SevenNet-0 (machine-learned potential) run on Sr3CaIrO6 (R-3c), F_O center, 1 in 24 finished: energy of substitution = -1.08 eV
r2SCAN+D3(BJ) run on ScBi2SbTe6 (Pm), Se_Te center (site 1 of 6), 1 in 24 finished: energy of substitution = -0.46 eV
TM run on Sc2InN3 (P2/m), Ge_In center, 1 in 4 (remark: doubtful: it includes the strain energy of another functional's geometry) finished: energy of substitution = 0.98 eV
SevenNet-l3i5 (machine-learned potential) run on Ag3Al (C2/m), Pb_Al center, 1 in 8 finished: energy of substitution = 0.57 eV